DFT results

Formula & Space group & Theory & HSE06 rms displacement of O along one axis at 298 K [angstrom] & Average vibrational frequency of oxygen atoms with the HSE06 hybrid functional [cm⁻¹] \\
\hline
ordered Mg$_{0.25}$Zn$_{0.75}$O & Cm & harmonic phonons in HSE06 (as a correction to r2SCAN's) & 0.08 & 453 \\
Mg2TeO5 & C2/c & harmonic phonons in HSE06 (as a correction to r2SCAN's) & 0.075 & 484 \\
BaGa2B2O7 & Cmcm & harmonic phonons in HSE06 (as a correction to r2SCAN's) & 0.100 & 504 \\
double perovskite Ba2MnMoO6 & Fm-3m & harmonic phonons in HSE06 (as a correction to r2SCAN's, with PBEsol+U's Born charges) & 0.095 & 377 \\
Al$_4$SiO$_8$ & C2/m & harmonic phonons in HSE06 (as a correction to r2SCAN's) & 0.063 & 548 \\
Y3VO6 & R-3 & harmonic phonons in HSE06 (with PBEsol+U's Born charges) & 0.078 & 406 \\
Lu2Mo4O15 & P21/c & harmonic phonons in HSE06 (as a correction to r2SCAN's) & 0.122 & 445 \\
BaLa$_2$O$_4$ & Pnma & harmonic phonons in HSE06 (as a correction to r2SCAN's) & 0.105 & 300 \\
calcium ferrite-type magnesium aluminate & - & harmonic phonons in HSE06 (as a correction to r2SCAN's) & 0.062 & 514 \\
namansilite (NaMnSi$_2$O$_6$) & - & harmonic phonons in HSE06 (with PBEsol+U's Born charges) & 0.08 & 514 \\
MgTeO$_4$ & P2/c & harmonic phonons in HSE06 (as a correction to r2SCAN's) & 0.072 & 496 \\
neodymium gallate & Pnma & harmonic phonons in HSE06 (as a correction to r2SCAN's) & 0.075 & 421 \\
lithium antimonate & Pnna & harmonic phonons in HSE06 (as a correction to r2SCAN's) & 0.078 & 479 \\